Compound, Symmetry, Functional, Magnitude of the valence-band spin splitting [meV], Coefficient α of the SOC-induced valence-band spin splitting [eV Å], Conduction-band spin splitting [meV], SOC-induced spin-splitting parameter α (conduction band) [eV Å]
C₇H₄O₃Pb, "P2₁/c, monoclinic", r²SCAN + spin-orbit coupling, 0.00, 0.00, 0.00, 0.00
BiAl2S4, P4/nnc, r²SCAN + spin-orbit coupling, 0.00, 0.00, 0.00, 0.00